DFT results

* reactant complex of the gas-phase ligand exchange Ir(C2H4)2Cp + AlCl3 → Ir(C2H4)2Cl + AlCpCl2, spin multiplicity 1: ωB97X-D3(BJ) Mayer bond order of the longer additional C-Al bond between the two reactants 0.12, total Hirshfeld charge of the reactant 1 fragment 0.49 e